Simulation summary

| crystal | space group | system | functional | remark | result |
|---|---|---|---|---|---|
| amorphous Al2O3 with 7.2 F per nm² | - | F atom (in F6Mo; bonded to Mo; one of 2 alike) of reacted MoF6 (turned into F6MoO (with O from the slab, on Al)), coverage 0.90 per nm² | r2SCAN+rVV10 | one small patch, and a learned potential made the glass; the surface is metastable, as it has a lower form; other products may be lower | bond length F-Mo 1.84 Å; height above the adsorbate-free surface's top heavy atom -0.2 Å |
| process WCl2Br2(g) + e⁻ → WCl2Br(g) + Br⁺(g) + 2e⁻ | - | - | CCSD(T)//ωB97X-D3(BJ) | not checked against measurements | thermochemical threshold energy at 0 K 14.83 eV |
| CaF2-type NiSi2 | - | V_Si-mediated As_Si diffusion, path: the lowest for long-range travel | PBEsol | not checked against measurements | migration barrier 1.32 eV; migration volume (positive if pressure raises the barrier) 2.5 Å³; slope of the migration barrier with tensile biaxial strain in the (001) plane (minimum over orientations) -38 meV/%; slope of the migration barrier with tensile biaxial strain in the (001) plane (maximum over orientations) 21 meV/%; slope of the migration barrier with tensile strain under uniaxial stress along [100] (minimum over orientations) -24 meV/%; slope of the migration barrier with tensile strain under uniaxial stress along [100] (maximum over orientations) 10 meV/% |
| Sc-substituted anatase TiO2 with 4 Sc on the Ti sublattice and 2 vacancies on the O sublattice per 8 f.u. | - | lowest-energy arrangement identified, zero stress, space group C2/m, ideal anatase setting with a ≤ b, monodomain, clamped (constant-strain) response at 0 K | PBEsol | the same calculation in r2SCAN+rVV10 missed its lab check; the anatase cell is partly reconstructed | lowest principal static permittivity 13.1; middle principal static permittivity 14.0; highest principal static permittivity 21.3 |
| pristine NiSi(010) in the Pnma setting with b as the smallest lattice parameter | - | F atom (bonded to C; one of 3 alike) of intact adsorbed CF3COOH, surface coverage 0.89 nm⁻² | PBEsol ΔSCF on r2SCAN+rVV10 geometries | its lab check passed, but had no case like this; the thin slab distorts; the surface is metastable, as it has a lower form; at best metastable, as a reacted form is lower | core-level F 1s binding energy (from the Fermi level, calibrated to one measured line) 687.69 eV |
| single gas-phase pair of neutral Cu and Cs atoms | - | collision treated classically, repulsive wall only, lowest state found, as a function of relative translational energy | scalar-relativistic r2SCAN | not checked against measurements | momentum-transfer cross section (at 100 eV) 4.40 Å²; momentum-transfer cross section (at 300 eV) 2.82 Å²; momentum-transfer cross section (at 1000 eV) 1.60 Å²; momentum-transfer cross section (at 3000 eV) 0.843 Å² |
| Σ19 (116)[1-10] symmetric tilt grain boundary in bcc W | - | - | PBEsol + Landauer transport | the same calculation in r2SCAN missed its lab check | specific resistance 1.19 fΩ m²; mean electron reflection probability 53.3 %; Landauer conductance per area 0.4482 ×10¹⁵ S/m² |
| slab model of the orthorhombic Pca21 Hf0.5Zr0.5O2 (101) surface (free-standing, 6 cation layers) | - | adsorbed OH⁻/H⁺ pairs at 1 per 37 Å² (anion on the positive face, cation on the negative), alternately stacked Hf and Zr planes, polar direction parallel to c | PBEsol on r2SCAN+rVV10 geometries | not checked against measurements; sensitive to the arrangement of H | vacuum level at the polarization's positive face minus that at its negative face 0.01 eV |
| Gd,F-codoped t-Hf0.5Zr0.5O2 (P42/nmc) with 6.25% Gd on the cation sublattice and 3.12% F on the anion sublattice | - | stress-free, Hf15Zr15Gd2O62F2 SQS supercell, one configuration | LDA | the same calculation in r2SCAN+rVV10 missed its lab check | energy relative to the polar Pca21 phase 30.7 meV per formula unit |
| Si dangling-bond defect backed by Ge, O and Si, one each, near the interface of HfO2/SiO2 on Si0.5Ge0.5(001) strained to Si | - | 0.7 Å into the Si0.5Ge0.5 from interface 1, the upper (001) face of Si0.5Ge0.5 against SiO2, total charge 0, reaction: Si• + H2O → Si-OH + H | r²SCAN | one path at one site in one model; the released atom ends up bonded, not free; the products have a lower arrangement; only H's modes are counted, with one too many at the saddle; not checked against measurements | zero-point correction to the forward barrier (with hydrogen) 0.008 eV; zero-point correction to the forward barrier (with deuterium) 0.006 eV; zero-point correction to the reverse barrier (with hydrogen) 0.132 eV; zero-point correction to the reverse barrier (with deuterium) 0.093 eV; zero-point correction to the reaction energy (with hydrogen) -0.124 eV; zero-point correction to the reaction energy (with deuterium) -0.088 eV |
| vitreous Si3N4 | - | reaction Si-N + H2S → Si-SH + H-N of one molecule with one Si-N bond, representative scissile bond of 1.74 Å, attacked Si center 4-fold coordinated by N, departing N 3-fold by Si, angled 109° and 130° from that bond | transition-state theory on r2SCAN+rVV10 | not checked against measurements; a learned potential made the glass; other bonds change too; the attacked bond doesn't fully break; no tunnelling or back reaction | log10 of the rate per bond in s⁻¹ (in equilibrium with the gas at 1 bar, 400 °C) -30.5; log10 of the rate per bond in s⁻¹ (in equilibrium with the gas at 1 bar, 900 °C) -15.7 |
| reaction Ru(tmm)* → Ru* + tmm* on Ru(10-15) | - | tmm: trimethylenemethane | harmonic transition-state theory on r2SCAN+rVV10//rev-vdW-DF2 | the same calculation in rev-vdW-DF2 missed its lab check on barriers; the saddle is mainly another motion than the bond's breaking | log10 of the forward rate constant in s⁻¹ (200 °C) 8.2; log10 of the forward rate constant in s⁻¹ (300 °C) 9.0; log10 of the forward rate constant in s⁻¹ (400 °C) 9.5; log10 of the backward rate constant in s⁻¹ (300 °C, per site at unit coverages) 9.3 |
| Mo(CH3NCH2)(N(CH3)2)3 adsorbed on Mo/N-terminated β-Mo2N(001) | - | - | rev-vdW-DF2 | - | net Bader charge on the adsorbate -0.83 e; work function change on adsorption (one adsorbate per 1.62 nm²) -0.70 eV; highest harmonic wavenumber of the adsorbate 3112 cm-1 |
| diamond cubic Si | Fd-3m | interstitial C next to interstitial O, charge 0, Cs symmetry, local vibrational mode: the highest of 5 | HSE06 at r2SCAN's lattice | - | harmonic wavenumber (64-site cell, one k-point) 1152 cm-1 |
| bare Mo(110) versus hydroxylated monoclinic ZrO2(-111), with 4.5 bridging OH per nm² | - | initial uptake of MoO2Cl2 after the inhibitor butanal (100 Pa; a layer with a one-molecule gap in each cell wherever it stays), precursor at 10 Pa | transition-state theory on r2SCAN+rVV10 (no better than guessing on published processes) | this method missed its lab check on sticking probabilities; first steps on ideal surfaces, not a film's selectivity; this approach missed its lab check on selectivity; uptake on Mo(110) is rough; uptake on ZrO2 is rough | log10 of the uptake rate on Mo(110) over that on ZrO2 (250 °C) 0.0; log10 of the uptake rate on Mo(110) over that on ZrO2 (400 °C) 0.0; log10 of the uptake rate on Mo(110) over that on ZrO2 (550 °C) 0.0 |
| α-quartz O2Si | - | complex formed by an O vacancy and a Si vacancy (V_O–V_Si), charge +1, spin 1/2, about C1 symmetry, nucleus: Si with 4 O at 1.60 to 1.64 Å, 4.33 Å from the atom with the most spin | HSE06 | this charge is never the stable one | net spin on the atom (in its Voronoi cell) 0.000 electrons |